First-principles data

Crystal	Case	Method	Remark	WF of the uncoated surface [eV]
uncovered β-Mo2N (001) surface	ordered monolayer of the carboxylic acid C5H10O2 (R-COOH → RCOO* + ½ H2, R = butyl), coverage 5.54 molecules nm⁻², 1 per surface cell	r²SCAN+rVV10 on rev-vdW-DF2 geometries	not checked against measurements; r2SCAN+rVV10's magnetism here may be an artefact	3.81
clean θ-TaN(0001) slab terminated in Ta	ordered monolayer of the carboxylic acid C19H38O2 (R-COOH → RCOO* + ½ H2, R = octadecyl), coverage 4.48 molecules nm⁻², 1 per surface cell	BEEF-vdW on rev-vdW-DF2 geometries	not checked against measurements	5.26
unmodified aluminum (111)	ordered monolayer of the carboxylic acid C11H5F17O2 (R-COOH → RCOO* + ½ H2, R = 1H,1H,2H,2H-perfluorodecyl), coverage 2.42 molecules nm⁻², 1 per surface cell	rev-vdW-DF2	not checked against measurements	4.27
bare RuO2(110) surface	ordered monolayer of the sulfonic acid C6H6O3S (R-SO3H → RSO3* + H*, R = phenyl, H* on a surface anion), coverage 5.1 molecules nm⁻², 2 per surface cell	BEEF-vdW on rev-vdW-DF2 geometries	not checked against measurements; r2SCAN+rVV10's magnetism here may be an artefact	5.78